Compound, Space group, System, Theory, ΔH_f [eV per atom]
hexagonal Li3Tc3Ir4Ag2, P-6m2, -, r²SCAN, -0.2
tetragonal MnO(SO4), P4/n, -, r2SCAN+U, -1.4
tetragonal WOI3, P4_2/mnm, -, r2SCAN+rVV10, -0.8
tetragonal KNiCoF6, P4mm, -, r2SCAN+U, -2.4
rhombohedral iron triantimonide (FeSb3), R-3c, -, PBE, 0.2
orthorhombic LiPbBr3, Pnma, -, r2SCAN+rVV10, -1.3
defect chalcopyrite CdIn2Te4, I-4, -, r²SCAN, -0.5
monoclinic NiCoO(PO4), C2/c, -, r2SCAN+rVV10, -1.8
Li3Pt2Sb2, I-42d, no spin, r²SCAN, -0.7
Te4O11F2, C2, -, r²SCAN, -1.1
cubic V3Al, Pm-3n, no spin, r²SCAN, -0.2
Sc2Pt3Sn3, P63/mcm, -, r²SCAN, -0.9